PBEsol on HSE06 geometries gives W on Ga's site in wurtzite GaN in P63mc (charge +2, spin 1/2, about Cs symmetry, nucleus: Ga with 4 N at 1.93 to 2.03 Å, 3.28 Å from the atom with the most spin) (remark: the isotropic part lacks core polarization) an isotropic hf interaction constant a of ⁶⁹Ga of 136 MHz and an axial hyperfine coupling constant b of ⁶⁹Ga (with A∥ = a + 2b) of 7.61 MHz.